formula & space group & system & theory & remark & formation energy [eV atom⁻¹] & expt. \\
\hline
CuGaO2 & P3m1 & - & PBEsol & - & -1.1 & - \\
WVS₂Se₂ & P3m1 & - & LDA & doubtful: it includes the strain energy of another functional's geometry & -0.9 & - \\
trigonal ordered AlAs$_{0.5}$Sb$_{0.5}$ & P3m1 & - & PBEsol & - & -0.2 & - \\
Cu2GeSnO4 & P4mm & - & rev-vdW-DF2 & - & -0.9 & - \\
ε-molybdenum(VI) oxide & - & - & r²SCAN & doubtful: it includes the strain energy of another functional's geometry & -2.0 & MoO3 (orthorhombic MoO3 type, Pnma): formation enthalpy -180.3 kcal/mol (298 K) \\
tetragonal CrSO$_{6}$ & P4mm & - & PBEsol & doubtful & -1.1 & - \\
wurtzite tin carbide & - & - & r2SCAN+rVV10 & doubtful: it includes the strain energy of another functional's geometry & 0.7 & - \\
HfSiO4 & Cmmm & - & r²SCAN & - & -3.2 & HfSiO4 (hafnon (zircon structure), I41/amd): formation enthalpy -2050.6 kJ/mol (298 K, drop solution calorimetry) \\
TiMoRu3Co3 & Pm & - & PBE & - & -0.1 & - \\
monoclinic platinum palladium nickel silicide Pt$_{2}$PdNiSi$_{4}$ & Pm & - & PET-OMat-S (machine-learned potential) & - & -0.6 & - \\
tetragonal lithium scandium indium oxide Li$_{2}$ScInO$_{4}$ & I$\bar{4}$m2 & - & r²SCAN & - & -2.6 & - \\
In4P3Sb & P3m1 & - & PET-OMat-S (machine-learned potential) & - & -0.2 & - \\
ReMoO6 & Cmmm & - & WC & doubtful: it includes the strain energy of another functional's geometry & -1.8 & - \\
zirconium tin selenide ZrSnSe$_{4}$ & - & 2D sheet & PBEsol & - & -0.8 & - \\
ScAlN2 & P4/mmm & - & PBEsol & - & -1.6 & - \\
trigonal molybdenum tin telluride MoSnTe$_{4}$ & P3m1 & - & r2SCAN+rVV10 & - & 0.0 & - \\
NiAs-type MoN & P63/mmc & - & PBEsol & - & -0.6 & MoN (phase not stated): formation enthalpy -70 kJ/mol \\
tetragonal Na$_{2}$CuSbI$_{6}$ & P4/m & - & PBE & - & -0.6 & - \\
tetragonal ordered Sr$_{0.5}$Ca$_{0.5}$TiO$_{3}$ & P4mm & - & PBE & doubtful: it includes the strain energy of another functional's geometry & -3.1 & - \\
rhombohedral intermetallic MoNi & R$\bar{3}$m & - & PET-OMat-S (machine-learned potential) & - & 0.2 & - \\
tetragonal calcium holmium iron germanide CaHoFe$_{4}$Ge$_{4}$ & P4/mmm & - & PBE & - & -0.4 & - \\
In4TeSe2S & P3m1 & - & PBE+D3 & - & -0.5 & - \\
orthorhombic strontium tin titanium oxide Sr$_{2}$SnTiO$_{6}$ & Pmm2 & - & LAK & doubtful: it includes the strain energy of another functional's geometry & -3.0 & - \\
L12 SnPd$_{3}$ & Pm$\bar{3}$m & - & revPBE & - & -0.5 & - \\
orthorhombic hafnium tungsten titanium nitride HfWTiN$_{3}$ & Imm2 & - & LDA & doubtful: it includes the strain energy of another functional's geometry & -1.6 & - \\
tetragonal lanthanum ruthenium aluminum oxide La$_{2}$RuAlO$_{6}$ & P4/mmm & - & PBE & doubtful: it includes the strain energy of another functional's geometry & -2.5 & - \\
CdSc2SnO6 & P-6m2 & - & LDA & - & -2.5 & - \\
monoclinic titanium niobium molybdenum silicide TiNbMoSi$_{6}$ & P2 & - & r²SCAN & doubtful: it includes the strain energy of another functional's geometry & -0.5 & - \\
Y4Fe9Ge2Si3 & R-3m & - & PBE & - & -0.4 & - \\
SrFeNC2 & P4/mmm & - & PBEsol & doubtful: it includes the strain energy of another functional's geometry & 0.9 & - \\
monoclinic sodium ruthenium iridium oxide Na$_{4}$RuIrO$_{6}$ & C2 & - & MACE-MPA-0 (machine-learned potential) & - & -1.4 & - \\
cubic intermetallic LiGa$_{2}$ & Fm$\bar{3}$m & - & PET-OMAD-S (machine-learned potential) & - & 0.0 & - \\